DFT results

AgSr2Br5 [C2/c] was studied in PET-OMat-S (machine-learned potential), where its G_VRH equals 8.09 GPa, its E_Hill equals 21.94 GPa, its VRH Poisson's ratio equals 0.357, its longitudinal sound velocity vl (polycrystalline) equals 2.819 km s⁻¹, its transverse acoustic velocity vT in polycrystalline form equals 1.331 km s⁻¹ and its elastic-constant Debye temperature TD equals 141.9 K.
Al7P4As3 [R3] was studied in SevenNet-l3i5 (machine-learned potential), where its G_VRH equals 36.95 GPa, its E_Hill equals 96.05 GPa, its elastic constant C11 equals 137.8 GPa, its elastic constant C12 equals 55.22 GPa, its elastic constant C13 equals 46.45 GPa and its elastic constant C33 equals 147.3 GPa.
Cd3Sc3P3SeS2 [Cm] was studied in PET-OMat-S (machine-learned potential), where its G_VRH equals 10.35 GPa, its E_Hill equals 29.25 GPa, its VRH Poisson's ratio equals 0.412, its longitudinal sound velocity vl (polycrystalline) equals 4.346 km s⁻¹, its transverse acoustic velocity vT in polycrystalline form equals 1.678 km s⁻¹ and its elastic-constant Debye temperature TD equals 189.7 K.
Within PET-MAD-S 1.6 (machine-learned potential), orthorhombic Au2MgS4Si [Pmn21] is found to have a G_VRH of 13.08 GPa, an E_Hill of 33.53 GPa, a VRH Poisson's ratio of 0.282, a longitudinal sound velocity vl (polycrystalline) of 2.806 km s⁻¹, a transverse acoustic velocity vT in polycrystalline form of 1.546 km s⁻¹ and an elastic-constant Debye temperature TD of 183.7 K.
rhombohedral BiO6SbSr2 [R-3] was studied in MACE-MPA-0 (machine-learned potential), where its G_VRH equals 42.86 GPa, its E_Hill equals 114.6 GPa, its elastic constant C11 equals 206.7 GPa, its elastic constant C12 equals 102.9 GPa, its elastic constant C13 equals 72.10 GPa and its elastic constant C33 equals 162.7 GPa.
orthorhombic SSc2Se2 [Immm] was studied in PET-MAD-S 1.6+D3(BJ) (machine-learned potential), where its G_VRH equals 39.19 GPa, its E_Hill equals 94.58 GPa, its VRH Poisson's ratio equals 0.207, its longitudinal sound velocity vl (polycrystalline) equals 5.088 km s⁻¹, its transverse acoustic velocity vT in polycrystalline form equals 3.093 km s⁻¹ and its elastic-constant Debye temperature TD equals 359.3 K.
rhombohedral O6TiV3 [R3] was studied in MACE-MPA-0 (machine-learned potential), where its G_VRH equals 66.62 GPa, its E_Hill equals 179.1 GPa, its elastic constant C11 equals 285.9 GPa, its elastic constant C12 equals 156.4 GPa, its elastic constant C13 equals 143.9 GPa and its elastic constant C33 equals 266.5 GPa.
Ta2Mo3Ni [R-3m] was studied in MACE-MPA-0 (machine-learned potential), where its G_VRH equals 71.09 GPa, its E_Hill equals 194.4 GPa, its elastic constant C11 equals 386.2 GPa, its elastic constant C12 equals 236.2 GPa, its elastic constant C13 equals 163.5 GPa and its elastic constant C33 equals 322.9 GPa.
Within PET-OMAD-S (machine-learned potential), rhombohedral Ba2IP [R3m] is found to have a G_VRH of 11.75 GPa, an E_Hill of 30.31 GPa, an elastic constant C11 of 39.10 GPa, an elastic constant C12 of 15.62 GPa, an elastic constant C13 of 15.83 GPa and an elastic constant C33 of 43.77 GPa.
Within GGA-PBEsol, Bi2O2Se [I4/mmm] (at 5 GPa) is found to have a G_VRH of 47.18 GPa, an E_Hill of 124.1 GPa, an elastic constant C11 of 191.5 GPa, an elastic constant C12 of 102.9 GPa and an elastic constant C13 of 67.75 GPa. In the lab, Bi2O2Se (I4/mmm) at ambient pressure shows a Young's modulus of 59.9 GPa.
rhombohedral BeHg2Te5Zn2 [R3m] was studied in PET-OMat-S (machine-learned potential), where its G_VRH equals 18.23 GPa, its E_Hill equals 47.40 GPa, its elastic constant C11 equals 63.48 GPa, its elastic constant C12 equals 26.15 GPa, its elastic constant C13 equals 24.32 GPa and its elastic constant C33 equals 80.50 GPa.
monoclinic NbTaW2 [P2/m] was studied in SevenNet-0 (machine-learned potential), where its G_VRH equals 42.94 GPa, its E_Hill equals 121.9 GPa, its VRH Poisson's ratio equals 0.419, its longitudinal sound velocity vl (polycrystalline) equals 4.454 km s⁻¹, its transverse acoustic velocity vT in polycrystalline form equals 1.662 km s⁻¹ and its elastic-constant Debye temperature TD equals 217.8 K.
Ag8Al [I4/mmm] was studied in SevenNet-l3i5 (machine-learned potential), where its G_VRH equals 19.27 GPa, its E_Hill equals 54.04 GPa, its elastic constant C11 equals 121.1 GPa, its elastic constant C12 equals 71.03 GPa, its elastic constant C13 equals 84.14 GPa and its elastic constant C33 equals 109.7 GPa.
V6Mo3TiCr2 [Immm] was studied in PET-OMat-S (machine-learned potential), where its G_VRH equals 31.74 GPa, its E_Hill equals 90.31 GPa, its Γ-point frequency of the computational cell's topmost phonon branch equals 304.8 cm^-1, its ΔE_mix vs. Fm-3m V2MoCr and Fm-3m V2MoTi equals 4.386 meV/atom, its VRH Poisson's ratio equals 0.423 and its longitudinal sound velocity vl (polycrystalline) equals 5.651 km s⁻¹.
Within SevenNet-l3i5+D3(BJ) (machine-learned potential), trigonal CdGa2O6Si [P-3m1] is found to have a G_VRH of 24.14 GPa, an E_Hill of 66.50 GPa, an elastic constant C11 of 184.7 GPa, an elastic constant C12 of 127.7 GPa, an elastic constant C13 of 45.03 GPa and an elastic constant C33 of 97.94 GPa.
Within PET-OMAD-S (machine-learned potential), orthorhombic C2HfN2Zr3 [Cmmm] is found to have a G_VRH of 155.9 GPa, an E_Hill of 382.5 GPa, a VRH Poisson's ratio of 0.227, a longitudinal sound velocity vl (polycrystalline) of 7.147 km s⁻¹, a transverse acoustic velocity vT in polycrystalline form of 4.250 km s⁻¹ and an elastic-constant Debye temperature TD of 609.8 K.
Within GGA-PBEsol, tetragonal magnesium tin nitride [I41/amd] is found to have a G_VRH of 125.6 GPa, an E_Hill of 299.8 GPa, an elastic constant C11 of 295.8 GPa, an elastic constant C12 of 100.8 GPa and an elastic constant C13 of 104.5 GPa.
VPt2Ni2 [C2/m] was studied in SevenNet-0 (machine-learned potential) (remark: doubtful: it relaxed to a cell whose proportions differ from the given one's by over 8%), where its G_VRH equals 46.10 GPa, its E_Hill equals 128.9 GPa, its VRH Poisson's ratio equals 0.398, its longitudinal sound velocity vl (polycrystalline) equals 4.363 km s⁻¹, its transverse acoustic velocity vT in polycrystalline form equals 1.797 km s⁻¹ and its elastic-constant Debye temperature TD equals 257.5 K.
Hf3P4 [I-43d] was studied in PET-OMat-S (machine-learned potential), where its G_VRH equals 61.18 GPa, its E_Hill equals 158.9 GPa, its elastic constant C11 equals 219.1 GPa, its elastic constant C12 equals 87.78 GPa, its elastic constant C44 equals 58.37 GPa and its VRH Poisson's ratio equals 0.299.
monoclinic AsBa4BiSb2Zn2 [Pm] was studied in PET-MAD-S 1.6 (machine-learned potential), where its G_VRH equals 13.46 GPa, its E_Hill equals 35.42 GPa, its VRH Poisson's ratio equals 0.316, its longitudinal sound velocity vl (polycrystalline) equals 2.957 km s⁻¹, its transverse acoustic velocity vT in polycrystalline form equals 1.534 km s⁻¹ and its elastic-constant Debye temperature TD equals 156.2 K.
Within GGA-PBEsol, In5P2Sb3 [I-4m2] is found to have a G_VRH of 23.45 GPa, an E_Hill of 60.87 GPa, an elastic constant C11 of 86.69 GPa, an elastic constant C12 of 24.96 GPa, an elastic constant C13 of 39.50 GPa and an elastic constant C33 of 70.88 GPa.
Within GFN1-xTB (tight binding), In3PAs2 [Imm2] is found to have a G_VRH of 17.27 GPa, an E_Hill of 47.10 GPa, a VRH Poisson's ratio of 0.363, an empirically predicted hardness HV of 2.608 GPa, a longitudinal sound velocity vl (polycrystalline) of 3.905 km s⁻¹ and a transverse acoustic velocity vT in polycrystalline form of 1.808 km s⁻¹.
Within PET-OMat-S (machine-learned potential), YAgNiGe2 [I-4m2] is found to have a G_VRH of 40.95 GPa, an E_Hill of 108.4 GPa, an elastic constant C11 of 141.2 GPa, an elastic constant C12 of 73.01 GPa, an elastic constant C13 of 83.30 GPa and an elastic constant C33 of 166.6 GPa.
trigonal BaPd2SrZn2 [P-3m1] was studied in PET-OMAD-S (machine-learned potential), where its G_VRH equals 19.91 GPa, its E_Hill equals 52.91 GPa, its elastic constant C11 equals 92.68 GPa, its elastic constant C12 equals 58.23 GPa, its elastic constant C13 equals 31.56 GPa and its elastic constant C33 equals 59.91 GPa.
Cd2SnSiAs4 [I-42m] was studied in MACE-MPA-0 (machine-learned potential), where its G_VRH equals 16.41 GPa, its E_Hill equals 44.68 GPa, its elastic constant C11 equals 63.62 GPa, its elastic constant C12 equals 42.27 GPa, its elastic constant C13 equals 49.89 GPa and its elastic constant C33 equals 81.72 GPa.
Within PET-MAD-S 1.6 (machine-learned potential), rhombohedral CHf2Te [R-3m] is found to have a G_VRH of 101.8 GPa, an E_Hill of 245.2 GPa, an elastic constant C11 of 269.6 GPa, an elastic constant C12 of 64.89 GPa, an elastic constant C13 of 68.41 GPa and an elastic constant C33 of 304.1 GPa.
Within SevenNet-0 (machine-learned potential), Mo2IrZn [P4/mmm] is found to have a G_VRH of 46.75 GPa, an E_Hill of 132.1 GPa, an elastic constant C11 of 303.3 GPa, an elastic constant C12 of 288.3 GPa, an elastic constant C13 of 185.5 GPa and an elastic constant C33 of 355.6 GPa.
rhombohedral AgAl2Sc3Se8 [R3m] was studied in PET-MAD-S 1.6 (machine-learned potential), where its G_VRH equals 22.30 GPa, its E_Hill equals 59.98 GPa, its Γ-point frequency of the computational cell's topmost phonon branch equals 337.1 cm^-1, its ΔE_mix vs. F-43m Sc5AgSe8 and F-43m Al5AgSe8 equals -2.723 meV/atom, its VRH Poisson's ratio equals 0.345 and its longitudinal sound velocity vl (polycrystalline) equals 4.514 km s⁻¹.
Within PET-OMat-S (machine-learned potential), hexagonal Mg3Pd2Sr [P6/mmm] is found to have a G_VRH of 25.48 GPa, an E_Hill of 65.51 GPa, an elastic constant C11 of 73.27 GPa, an elastic constant C12 of 30.07 GPa, an elastic constant C13 of 40.88 GPa and an elastic constant C33 of 97.03 GPa.
Within PET-OMAD-S (machine-learned potential), CuHg2AlS4 [I-4] is found to have a G_VRH of 21.92 GPa, an E_Hill of 59.60 GPa, an elastic constant C11 of 89.03 GPa, an elastic constant C12 of 63.20 GPa, an elastic constant C13 of 61.93 GPa and an elastic constant C33 of 84.62 GPa.
trigonal BiInSr [P3m1] was studied in PET-OMat-S (machine-learned potential), where its G_VRH equals 10.24 GPa, its E_Hill equals 26.94 GPa, its elastic constant C11 equals 45.71 GPa, its elastic constant C12 equals 16.21 GPa, its elastic constant C13 equals 20.87 GPa and its elastic constant C33 equals 23.53 GPa.
Within Stillinger-Weber (force field), monoclinic CdHg4SSeTe3 [Cm] is found to have a G_VRH of 18.04 GPa, an E_Hill of 48.05 GPa, a Γ-point frequency of the computational cell's topmost phonon branch of 341.2 cm^-1, a ΔE_mix vs. Cm Cd5SSeTe3 and Cm Hg5SSeTe3 of -8.476 meV/atom, a VRH Poisson's ratio of 0.332 and a longitudinal sound velocity vl (polycrystalline) of 3.061 km s⁻¹.